Calculated properties

Within DFT-PBEsol, BeCd2Te3 [P3m1] is found to have an enthalpy of formation of -0.29 eV atom⁻¹.

Within DFT-HSE06, LiSbSr [P4/nmm, tetragonal] is found to have a lowest optical-branch frequency at the BZ center (negative for an imaginary mode) of 74.57 1/cm.

GeMg$_{4}$Se$_{5}$ [I4/m, tetragonal] was studied in DFT-HSE06, where its cell volume per atom equals 20.9 Å^3/atom.

Within DFT-r2SCAN, GeO$_{4}$Ti [Cmmm, orthorhombic] is found to have an enthalpy of formation of -2.60 eV atom⁻¹.

CuFr$_{5}$O$_{2}$Te [P4/mmm, tetragonal] (under biaxial strain of -3% in the (110) plane, other dimensions fixed) was studied in DFT-HSE06, where its lowest optical-branch frequency at the BZ center (negative for an imaginary mode) equals 26.28 1/cm.

Within DFT-PBEsol, Al$_{3}$Ni$_{2}$ [Immm, orthorhombic] (under biaxial strain of +2% in the (100) plane, other dimensions fixed) is found to have a lowest optical-branch frequency at the BZ center (negative for an imaginary mode) of 78.17 1/cm.

Within vdW-DF-cx, Br$_{2}$Cl$_{4}$InSr$_{2}$Tl [P1, triclinic] (remark: doubtful: it relaxed to a cell whose proportions differ from the given one's by over 8%) is found to have a harmonic mean of the directional hole effective masses of 2.286 mₑ and a mixing enthalpy with respect to R3 Sr$_{2}$TlInBr$_{6}$ and R3 Sr$_{2}$TlInCl$_{6}$ of -1.452 meV atom⁻¹.

Hg$_{5}$Se$_{2}$Te$_{3}$ [R3m, rhombohedral] (under uniaxial strain of +0.75% in the [1$\bar{1}$00] direction) was studied in DFT (LDA), where its cell volume per atom equals 31.6 Å^3/atom.